DFT results

monoclinic Co$_2$Rh$_3$Ir$_3$Zr$_8$ (Cm, no. 8) / DFT-LDA / density of states within about 0.4 eV of the Fermi level 0.672 states/eV per atom
trigonal ScMgSe$_2$ (P-3m1, no. 164) / HSE / density of states within about 0.4 eV of the Fermi level 0.285 states/eV per atom
tetragonal Sn$_2$Ge$_3$ (I4$_1$, no. 80), neutral point defect Ge$_\text{Sn}$, 30-atom cell / HSE / density of states within about 0.4 eV of the Fermi level 0.029 states/eV per atom
PuIr2 (Fd-3m), Y substituting for Pu, 1 in 8 / GGA-PBEsol / density of states within about 0.4 eV of the Fermi level 1.981 states/eV per atom / spin polarisation near the Fermi level 69.51 % / net spin moment of the cell 33.47 μB / largest spin moment on one atom 4.749 μB